OH-terminated α-cristobalite SiO₂(101) bearing 4.9 single Si–OH groups per square nanometer, Si atom (in C6H18N3Si; bonded to 3 N, and to O of the surface) of the adsorbed product of the step O-H* + SiH(NMe2)3 → O-Si(NMe2)3* + H2, surface coverage 0.61 nm⁻² / r²SCAN ΔSCF on r²SCAN+rVV10 geometries (remark: its lab check passed, but had no case like this; the product may have lower forms) / Si 2p3/2 BE (vs. E_vac of the adsorbate-free surface, one-point calibration to experiment): 107.04 eV / EB(Si 2p3/2) − EB(substrate Si 2p3/2): -1.60 eV / Si 2p3/2 core-level shift excluding final-state screening, relative to the same line of the substrate: -1.24 eV / final-state relaxation term in BE(Si 2p3/2) − BE(substrate Si 2p3/2): -0.36 eV